When cubic Ti2WPt [Fm-3m, #225] is calculated with r2SCAN, the electron-phonon coupling strength λ is 0.103 and the electronic mean free path at T = 300 K is 23.04 nm.

When Ta2RuAl [Immm] (on the lattice of Mo2RuAl) is calculated with PBEsol, the electron-phonon coupling strength λ is 0.455 and the electronic mean free path at T = 300 K is 6.511 nm.